compound	space group	functional	remark	result
PtV$_5$	Cmmm	DFT (LDA)	doubtful: it includes the strain energy of another functional's geometry	formation energy -0.27 eV/atom
AlCoGe	P4/nmm	SOGGA11	-	density of states within about 0.4 eV of the Fermi level 0.531 states/eV per atom; spin polarisation near the Fermi level 9.66 %; largest spin moment on one atom 0.429 μB